Task: estimate the r²SCAN result for an isolated [100] wire in vacuum, 0.78 nm in diameter, of orthorhombic TiSi2 (No. 63) (12 atoms per repeat, as Ti4Si8).
Answer: share of the bulk's bonds lost in the ideal cut (bonds of up to 3.1 Å) 31 % and share of undercoordinated atoms in the ideal cut 83 %

Task: estimate the r²SCAN result for an isolated [100] wire in vacuum, 0.81 nm in diameter, of tetragonal Al3Zr (No. 139) (D023 structure, 12 atoms per repeat, as Al9Zr3).
Answer: share of the bulk's bonds lost in the ideal cut (bonds of up to 3.4 Å) 36 % and share of undercoordinated atoms in the ideal cut 100 %

Task: estimate the r²SCAN result for an isolated [001] wire in vacuum, 0.64 nm in diameter, of orthorhombic Cu3Al (No. 59) (with the a axis shorter than b, 12 atoms per repeat, as Al3Cu9).
Answer: share of the bulk's bonds lost in the ideal cut (bonds of up to 3.08 Å) 39 % and share of undercoordinated atoms in the ideal cut 92 %